Calculated properties

r²SCAN ΔSCF run on monoclinic HfO2(001) film with TaN(001) top and bottom electrodes, Ta atom (bonded to 6 N at 2.17 to 2.38 Å and 1 Ta at 2.82 Å; 4.3 Å into the electrode from the electrode's outer plane) in a stack (remark: atoms' shifts narrowly missed their lab check; one small model of the interface; the stack has a lower, rebuilt form) finished: Ta 4f XPS binding energy difference (solid vs. Fermi level minus gas-phase TaF5 vs. vacuum level) = -11.92 eV, Ta 4f BE shift vs. the electrode-interior average = 0.02 eV